Formula, Space group, Functional, Remark, ΔE_mix vs. R3m CsLaTe2 and R3m CsLaS2 [meV per atom]
Cs3La3S5Te, Cm, LDA, doubtful: it includes the strain energy of another functional's geometry, 14.15